Computed values

CdB2O4 [I4/m], on the lattice of MgB2O4 by PBEsol → hole eff. mass (directional harmonic avg.) 1.391 m_e
trigonal TiNbInC (titanium niobium indium carbide) [P-3m1], using the HfNbInC cell parameters by r²SCAN → elastic stiffness c33 197.7 GPa, elastic stiffness c44 78.21 GPa, νH 0.174, aggregate compressional wave velocity VP 5.688 km/s, speed of sound (shear waves, polycrystal) 3.574 km/s, Debye temperature from elastic constants 458.6 K
Rb2CaSnTe4 [I-42m] by PBEsol → electron effective mass 0.38 m_e
hexagonal Ca-Au-Ag-In compound Ca3Au2AgIn3 [P-62m] by PBEsol → volume 23.0 Å³/atom
C12H4F4Cl2O2 [P-1], at 2 GPa by rVV10 (remark: without LO-TO splitting) → highest optical phonon frequency at Γ 3147 cm^-1
orthorhombic Zn-Ga-Mg compound Zn2GaMg [Pmma], -2% strain applied along the [001] axis by HSE06 → volume 16.9 Å³/atom
Mg4Pd3Cu [R-3m] by PBEsol (remark: without LO-TO splitting) → highest optical phonon frequency at Γ 293 cm^-1
FePdPtAu5 [Pmm2] by MS-PBEl (remark: not the ground state) → net magnetization 0.46 μ_B/atom
tetragonal Ta-Mn-Pd compound TaMnPd6 [P4/mmm], P = 15 GPa by r²SCAN → N(E) within ~0.2 eV of EF 0.279 states/eV per atom, spin polarization P close to the Fermi level 19.86 %, highest spin moment of any atom 4.262 Bohr magnetons, orbital magnetic moment of the most magnetic element 0.011 Bohr magnetons
rhombohedral SrReF6 (strontium rhenium fluoride) [R-3m] by SevenNet-0 (machine-learned potential) → frequency of the lowest Γ-point optical mode (negative values denote imaginary frequencies) -49.54 cm^-1
orthorhombic GeSe2Sr [Pmc21], using the SrSnSe2 cell parameters by r²SCAN (remark: doubtful) → hole eff. mass (directional harmonic avg.) 0.517 m_e
monoclinic Cl4H2Sn2 [P21/c] by TM (remark: doubtful) → electron effective mass 1.51 m_e